Crystal	Space group	Case	Theory	Work function [eV]
PtRh₂	#139	(110) surface, 9.5 Å film	r2SCAN+SOC	5.3
Sc₃SiSe₂	#71	(100) surface, 7.6 Å film	GGA-PBEsol	3.7
Ni₄Pd	-	(110)-cut slab, about 9 Å thick ({100} on the underlying cubic axes), with Pt for the outermost Pd	r²SCAN	5.1
WRh	P4/mmm	(101) surface, 11.2 Å film	DFT-LDA	5.2
SnGaZnSb₃	#44	(100) surface, 8.8 Å film	r²SCAN	4.7
PtRhGe₂	#31	(100) surface, 9.1 Å film	rev-vdW-DF2	4.8
Au2SnBi	P-6m2	(11-20) surface, 6.7 Å film	GGA-PBEsol	4.5
Co₃Si	#63	(010) surface, 11.0 Å film	r²SCAN	4.8
FeRu₂Nb	#123	(110) surface, 6.6 Å film	DFT-LDA	4.9
NiCoRhIr	#160	(11-20) surface, 6.6 Å film	GGA-PBEsol	4.7
AuTi₆As₂	#189	(10-10) surface, 6.1 Å film	HSE	4.0
Y₂PTe	#166	(11-20) surface, 4.1 Å film	r²SCAN	3.0